{"compound": "VPtS2Se2", "space_group": "C2/m", "method": "rVV10", "magnetization M [μB/atom]": 0.19}
{"compound": "Al1 Ru2 Sc3", "space_group": "No. 123", "system": "(110) surface plane, slab thickness = 4.6 Å", "method": "r2SCAN meta-GGA", "mean nearest-neighbour distance [angstrom]": 2.630, "film thickness (nucleus to nucleus) [angstrom]": 2.393, "minimum interatomic distance [angstrom]": 2.556}
{"compound": "In1 Pd2 Zr3", "space_group": "No. 123", "method": "HSE06 hybrid DFT", "calculated bandgap [eV]": 0.00}
{"compound": "C7 Nb4 Ta1 Ti2", "space_group": "No. 166", "method": "MACE-MPA-0 (machine-learned potential)", "bulk modulus B [GPa]": 314}
{"compound": "Sb6Se4Te5", "space_group": "C2/m", "system": "Br substituting for Se (3-fold site), 1 in 12", "method": "mBEEF", "calculated electronic gap between occupied and empty levels [eV]": 0.000}
{"compound": "Ni1 Rh1 Sc1 Y1", "space_group": "No. 216", "system": "titanium dopant on a scandium site (Ti_Sc), 1/8 substitution", "method": "DFT (PBEsol)", "D(E) averaged from about 0.4 eV below to about 0.4 eV above EF [states/eV per atom]": 0.661}
{"compound": "Al2 Cu1 Ni1 Ru1", "space_group": "No. 107", "system": "(100) surface plane, slab thickness = 5.9 Å", "method": "HSE06 hybrid DFT", "WF [eV]": 4.06}
{"compound": "Li2ClBr", "space_group": "I-42d", "method": "revTPSS", "calculated max. energy gap near EF [eV]": 5.651, "calculated electronic gap between occupied and empty levels [eV]": 5.651}
{"compound": "rhodochrosite (MnCO3)", "space_group": "No. 167", "experiment": "ordered moment 5 μB (calcite, for Mn)", "method": "r2SCAN meta-GGA", "max. atomic spin moment ms [μB]": 4.563}
{"compound": "Ir1 O3 Sr2", "system": "(100)-oriented slab, slab thickness of about 7 Å, indexed in the ordered cell, Ir atoms nearest the surface replaced with Cu", "method": "HSE06 hybrid DFT", "remark": "doubtful", "magnetization M [μB/atom]": 0.08}
{"compound": "In5Al3As8", "space_group": "R3m", "system": "Si substituting for Al (site 1 of 3), 1 in 9", "method": "r2SCAN meta-GGA", "lattice parameter a [angstrom]": 4.209, "length of lattice vector c [angstrom]": 82.34, "average nearest-neighbor distance at the 4-coordinate dopant site [angstrom]": 2.490, "volumetric strain based on volume per atom [%]": 0.147}
{"compound": "Cd2 Sr1", "space_group": "No. 74", "method": "SOGGA", "D(E) averaged from about 0.2 eV below to about 0.2 eV above EF [states/eV per atom]": 0.660}
{"compound": "Zr6IrTe2", "space_group": "P31m", "system": "Hf substituting for Zr (14-fold site), 1 in 18", "method": "r2SCAN+SOC", "D(E) averaged from about 0.4 eV below to about 0.4 eV above EF [states/eV per atom]": 0.625}
{"compound": "Ir4InSe8", "space_group": "I-4m2", "system": "Pt substituting for Ir, 1 in 8", "method": "r2SCAN+SOC", "remark": "doubtful: it includes the strain energy of another functional's geometry", "ΔE_sub [eV]": -0.37}
{"compound": "Ti4Co7Ge6", "space_group": "Im-3m", "system": "In substituting for Ge, 1 in 12", "method": "MACE-MPA-0 (machine-learned potential)", "ΔE_sub [eV]": 1.73}
{"compound": "Au1 C3 V4", "space_group": "No. 194", "system": "nickel dopant on a gold site (Ni_Au), dopant: Ni, 25%", "method": "DFT (PBEsol)", "D(E) averaged from about 0.4 eV below to about 0.4 eV above EF [states/eV per atom]": 0.574}
{"compound": "ordered Ga0.5Al0.5Bi", "space_group": "No. 160", "system": "neutral bismuth vacancy (V_Bi) (next to 3 Al and 1 Ga), 28-atom cell, μi = μi(pure element)", "method": "HSE06 hybrid DFT", "remark": "doubtful: it includes the strain energy of another functional's geometry", "energy of formation [eV]": 3.23}
{"compound": "Zr3InN2", "space_group": "P63/mmc", "system": "O substituting for N, 1 in 12", "method": "r2SCAN meta-GGA", "lattice parameter a [angstrom]": 3.251, "length of lattice vector c [angstrom]": 20.45, "average nearest-neighbor distance at the 6-coordinate dopant site [angstrom]": 2.344, "volumetric strain based on volume per atom [%]": -0.070}
{"compound": "Ag1 Cs6 Cu1 K4 Sb4", "space_group": "No. 10", "method": "SevenNet-0 (machine-learned potential)", "bulk modulus B [GPa]": 14}
{"compound": "ordered Ga2Si0.5Ge0.5Te", "space_group": "No. 82", "method": "r2SCAN meta-GGA", "harmonic average of the effective mass of holes over crystal directions [m_0]": 0.134, "Voigt–Reuss–Hill shear modulus [GPa]": 34.40, "Young's modulus (Voigt–Reuss–Hill average) [GPa]": 85.43, "formation energy referenced to the I-42d phases of Ga2GeTe and Ga2SiTe [meV per atom]": 0.450, "Poisson's ratio (Voigt–Reuss–Hill average)": 0.242, "longitudinal wave velocity of the polycrystalline aggregate [km/s]": 4.478}
{"compound": "MnHfF6", "space_group": "Fm-3m", "system": "Ta substituting for Hf, 1 in 4", "method": "r2SCAN50", "remark": "doubtful: the run may have ended in a false, metastable or unconverged electronic or spin state", "calculated max. energy gap near EF [eV]": 5.348, "calculated electronic gap between occupied and empty levels [eV]": 0.000}
{"compound": "Ir1 Ta1", "space_group": "No. 51", "system": "copper dopant on a tantalum site (Cu_Ta) (site 2 of 2), 1/12 substitution", "method": "HSE06 hybrid DFT", "remark": "doubtful: this method may have relaxed the cell to another structure than the given one", "ΔE_sub [eV]": 1.05}
{"compound": "Al1 Ir1 Ta1", "space_group": "No. 189", "method": "rev-vdW-DF2", "D(E) averaged from about 0.4 eV below to about 0.4 eV above EF [states/eV per atom]": 0.431}
{"compound": "MnNi2Zn", "space_group": "I4/mmm", "method": "HSE06 hybrid DFT", "magnetization M [μB/atom]": 1.18}
{"compound": "Co4 Ga3 Mn1", "space_group": "No. 47", "system": "neutral gallium on the manganese site (Ga_Mn), supercell of 32 atoms", "method": "DFT (PBEsol)", "D(E) averaged from about 0.4 eV below to about 0.4 eV above EF [states/eV per atom]": 0.591, "spin polarisation near the Fermi level [%]": 26.77, "total spin moment per cell [μB]": 14.03, "max. atomic spin moment ms [μB]": 2.979}
{"compound": "As1 Au1 Te4", "space_group": "No. 12", "method": "DFT (PBEsol)", "volume per atom [A^3/atom]": 26.1}
{"compound": "Cu3 Sr1", "space_group": "No. 166", "system": "silver dopant on a copper site (Ag_Cu) (site 1 of 2), 1/24 substitution", "method": "BEEF-vdW", "ΔE_sub [eV]": 0.08}
{"compound": "Ca2 In7 Rh2 Sn1", "space_group": "No. 25", "system": "intermediate pair", "method": "DFT (PBEsol)", "remark": "doubtful: the cell, or its vacuum, may be too small for this result", "E_int of the pair (< 0 for attraction) [eV]": 0.126}
{"compound": "C2 F3 Sc4", "space_group": "No. 164", "system": "2D sheet, 1L", "method": "DFT-LDA", "remark": "doubtful: it includes the strain energy of another functional's geometry", "ΔEf [eV atom⁻¹]": -2.25}
{"compound": "Cu2 Ga9 Y3", "space_group": "No. 12", "system": "neutral copper vacancy (V_Cu), supercell of 28 atoms", "method": "HSE06 hybrid DFT", "D(E) averaged from about 0.4 eV below to about 0.4 eV above EF [states/eV per atom]": 0.294}
{"compound": "K2 Mn1 Se2", "space_group": "No. 72", "system": "neutral potassium interstitial (K_i), supercell of 30 atoms", "method": "DFT-LDA", "remark": "not the ground state", "calculated max. energy gap near EF [eV]": 0.700, "calculated electronic gap between occupied and empty levels [eV]": 0.000}
{"compound": "Co1 Ir1 Ta4", "space_group": "No. 124", "system": "(101) surface plane, slab thickness = 5.9 Å", "method": "r2SCAN meta-GGA", "calculated bandgap [eV]": 0.00}